{"compound": "B20 AlPt", "method": "r2SCAN", "cell volume per atom [A^3/atom]": 14.5}
{"compound": "ordered WS0.5Se1.5", "space_group": "P3m1", "system": "+0.5% [1-100] uniaxial strain", "method": "PBE+D3(BJ)", "calculated E_g (direct) [eV]": 1.292}
{"compound": "barium tin titanium oxide (Ba2SnTiO6)", "space_group": "Amm2", "method": "SevenNet-0 (machine-learned potential)", "cell volume per atom [A^3/atom]": 14.2}
{"compound": "H2CoO2", "space_group": "P-3m1", "system": "+1.6% biaxial strain in the (0001) plane", "method": "optB88-vdW", "magnetization M [Bohr magnetons per atom]": 0.60}